First-principles data

Within DFT (PBEsol), ClFeO3Sr2 in P4/nmm (-1.5% [110] uniaxial strain) is found to have a mean lateral strain ε_lat of 0.448 %. Mg2Cd3Te5 in R3m (+2% uniaxial strain along [0001]) was studied in r2SCAN meta-GGA, where its mean lateral strain ε_lat equals -0.552 %. Within DFT (PBEsol), Cd2SSe in P3m1 (+0.5% uniaxial strain along [11-20]) is found to have a mean lateral strain ε_lat of -0.182 %. Within DFT (PBEsol), ScCuS2 in P3m1 (-1.6% uniaxial strain along [0001]) is found to have a mean lateral strain ε_lat of 0.444 %. Within DFT (PBEsol), CuAuZn2Ge2 in R3m (-1% uniaxial strain along [0001]) is found to have a mean lateral strain ε_lat of 0.392 %. As2CuIn3Se2 in P-4m2 (+3% [110] uniaxial strain) was studied in DFT (PBEsol) (remark: doubtful), where its mean lateral strain ε_lat equals -1.122 %. Mo4N5Y in P4/mmm (-3% [001] uniaxial strain) was studied in DFT (PBEsol), where its mean lateral strain ε_lat equals 1.193 %. Within DFT (PBEsol), HfO6SnZn2 in R3 (+0.5% [11-20] uniaxial strain) is found to have a mean lateral strain ε_lat of -0.167 %. Ag4Al5Cu in P-6m2 (-0.75% [0001] uniaxial strain) was studied in DFT (PBEsol), where its mean lateral strain ε_lat equals 0.214 %. Co5Cu in P-62m (+2.4% uniaxial strain along [1-100]) was studied in DFT (PBEsol) (remark: doubtful), where its mean lateral strain ε_lat equals -0.735 %. Within DFT (PBEsol), β-Si3N4 in P63/m (-1% uniaxial strain along [0001]) is found to have a mean lateral strain ε_lat of 0.192 %. Ge3Ti5 in P63/mcm (+1.5% [0001] uniaxial strain) was studied in DFT (PBEsol), where its mean lateral strain ε_lat equals -0.203 %. Within DFT (PBEsol), Br2ITl3 in P-6m2 (-0.5% [0001] uniaxial strain) is found to have a mean lateral strain ε_lat of 0.238 %. ordered ZnS0.4Se0.4Te0.2 in I-4m2 (+2% [001] uniaxial strain) was studied in DFT (PBEsol), where its mean lateral strain ε_lat equals -0.716 %. Fe2NiPt in P4mm (+2% [001] uniaxial strain) was studied in DFT (PBEsol), where its mean lateral strain ε_lat equals -0.638 %. Within DFT (PBEsol), AlGa2In3N6 in P3m1 (+0.5% [0001] uniaxial strain) is found to have a mean lateral strain ε_lat of -0.120 %. GaN6Sc4Y in P4mm (+1% [001] uniaxial strain) was studied in DFT (PBEsol), where its mean lateral strain ε_lat equals -0.247 %. Within DFT (PBEsol), Mn3Mo3Pt2 in P-6m2 (+1.6% [1-100] uniaxial strain) is found to have a mean lateral strain ε_lat of -0.461 %. Within DFT (PBEsol), CoNi3Si4 in R3 (+2% uniaxial strain along [0001]) is found to have a mean lateral strain ε_lat of -0.624 %. ordered WSe1.5Te0.5 in P3m1 (-3% [11-20] uniaxial strain) was studied in rev-vdW-DF2, where its mean lateral strain ε_lat equals 0.533 %. C36 NbCo2 in P63/mmc (+1.6% uniaxial strain along [1-100]) was studied in r2SCAN meta-GGA, where its mean lateral strain ε_lat equals -0.436 %. Within DFT (PBEsol), CN5Nb5Zr in P4mm (+0.8% [001] uniaxial strain) is found to have a mean lateral strain ε_lat of -0.152 %. Within DFT (PBE), AlNi3Zn2 in P4/mmm (-2.4% [110] uniaxial strain) is found to have a mean lateral strain ε_lat of 1.100 %. CuNaSe in P4/nmm (-1.2% [110] uniaxial strain) was studied in DFT (PBEsol) (remark: doubtful), where its mean lateral strain ε_lat equals 0.473 %.